First-principles data

r²SCAN+D3(BJ)-ATM gives C6H6N2O2 (space group Pna21, orthorhombic) (at 4 GPa) (remark: doubtful: the cell isn't fully relaxed) a CBM effective mass of 2.13 mₑ.

DFT-LDA predicts that Mo4SeTe7 (space group P3m1, trigonal) (-3.6% biaxial strain in the (0001) plane) (remark: doubtful: the gap is so narrow that the bands may be inverted) has a CBM effective mass of 0.38 mₑ.

r2SCAN meta-GGA predicts that Ge4SeTe3 (space group Pm, monoclinic) (remark: doubtful) has a CBM effective mass of 0.17 mₑ.

r2SCAN meta-GGA predicts that HfZrMo4O16 (space group C2/m, monoclinic) (+3% uniaxial strain along [100]) (remark: doubtful) has a CBM effective mass of 0.98 mₑ.

DFT-LDA predicts that C3H5ClN2Se (space group P21/c, monoclinic) (remark: doubtful) has a CBM effective mass of 2.54 mₑ.

HSE06+D3(BJ) predicts that C18H10I2O2S2 (space group P21/c) has a CBM effective mass of 1.42 mₑ.

DFT (PBEsol) predicts that InScAl2N4 (space group I-4m2) (on the lattice of YScAl2N4) has a CBM effective mass of 0.19 mₑ.

r2SCAN meta-GGA gives chalcostibite CuSbS2 (remark: doubtful) a CBM effective mass of 0.37 mₑ.

DFT-LDA gives 15R-SiC (+1.6% uniaxial strain along [1-100], other dimensions held) a CBM effective mass of 0.35 mₑ. As measured, unstrained SiC (15R, R3m) has an electron mass of 1 m_e.

DFT (PBEsol) gives α-cristobalite GeO2 (space group P41212) a CBM effective mass of 0.45 mₑ.

r2SCAN meta-GGA predicts that high-pressure clinoenstatite (MgSiO3) (space group C2/c, monoclinic) (-1% biaxial strain in the (100) plane) has a CBM effective mass of 0.42 mₑ.

HSE06+D3 gives BI3 (space group P63/m, hexagonal) (at 8 GPa) a CBM effective mass of 0.64 mₑ.

r2SCAN meta-GGA predicts that Ga2Al3As5 (space group Cm, monoclinic) (remark: doubtful) has a CBM effective mass of 0.34 mₑ.

HSE06 hybrid DFT gives ZnTe (space group P6422, hexagonal) (-3.6% biaxial strain in the (11-20) plane) a CBM effective mass of 0.09 mₑ. Experiment gives unstrained ZnTe (F-43m) an electron mass of 0.12 m_e (weighted average over directions).

MS-B86bl predicts that Ir4Sb4TeS3 (space group R3, rhombohedral) (remark: doubtful) has a CBM effective mass of 0.73 mₑ.

r²SCAN+rVV10 gives C12H12Cl4N2Pt (space group P-1, triclinic) a CBM effective mass of 0.91 mₑ.